DFT results

## Pd2Au2Al in I4/mmm
SevenNet-0 (machine-learned potential) results
C44: 45.57 GPa
Poisson's ratio from the Hill-averaged bulk and shear moduli: 0.422
longitudinal sound velocity vl (polycrystalline): 3.685 km s⁻¹
S-wave velocity of the polycrystalline material: 1.350 km s⁻¹
θD^el: 180.8 K

## Ti6Ni7 in R-3m
PET-OMat-S (machine-learned potential) results
C44: 56.82 GPa
Poisson's ratio from the Hill-averaged bulk and shear moduli: 0.294
longitudinal sound velocity vl (polycrystalline): 6.151 km s⁻¹
S-wave velocity of the polycrystalline material: 3.321 km s⁻¹
θD^el: 467.1 K

## SrCaS4 in P4/nbm
SevenNet-l3i5 (machine-learned potential) results
C44: 22.71 GPa
Poisson's ratio from the Hill-averaged bulk and shear moduli: 0.271
longitudinal sound velocity vl (polycrystalline): 4.981 km s⁻¹
S-wave velocity of the polycrystalline material: 2.792 km s⁻¹
θD^el: 327.3 K

## CaLa2Pt2 in P4/mbm
MACE-MPA-0 (machine-learned potential) results
C44: 22.70 GPa
Poisson's ratio from the Hill-averaged bulk and shear moduli: 0.359
longitudinal sound velocity vl (polycrystalline): 3.176 km s⁻¹
S-wave velocity of the polycrystalline material: 1.490 km s⁻¹
θD^el: 167.2 K